Bi2AgSbO6 (space group R3) / DFT-r2SCAN / static k value 31.0
LaOSe (space group Cmce) / DFT-r2SCAN / single-axis rms displacement u_rms (La, 298 K) 0.076 angstrom / single-axis rms displacement u_rms (O, 298 K) 0.089 angstrom / single-axis rms displacement u_rms (Se, 298 K) 0.109 angstrom